DFT results

La3RhS2 (space group I4/mmm) by GGA-PBEsol -> elastic constant C44 29.70 GPa, Poisson's ratio (Hill average) 0.307, longitudinal speed of sound in a polycrystal 4.412 km/s, transverse speed of sound in a polycrystal 2.329 km/s, elastic Debye temperature 265.6 K
Na3ScCl6 (space group R-3) by PET-OMAD-S+D3(BJ) (machine-learned potential) -> elastic constant C44 14.54 GPa, Poisson's ratio (Hill average) 0.315, longitudinal speed of sound in a polycrystal 4.258 km/s, transverse speed of sound in a polycrystal 2.214 km/s, elastic Debye temperature 257.6 K
SrCa2Sc4O9 (space group R32) by MACE-MPA-0+D3(BJ) (machine-learned potential) -> elastic constant C44 37.83 GPa, Poisson's ratio (Hill average) 0.302, longitudinal speed of sound in a polycrystal 7.382 km/s, transverse speed of sound in a polycrystal 3.930 km/s, elastic Debye temperature 552.7 K
In5AlP5Sb (space group P3m1) by PET-OMat-S (machine-learned potential) -> elastic constant C44 25.00 GPa, Poisson's ratio (Hill average) 0.286, Vickers hardness (empirical estimate) 4.158 GPa, longitudinal speed of sound in a polycrystal 4.509 km/s, transverse speed of sound in a polycrystal 2.469 km/s, elastic Debye temperature 273.6 K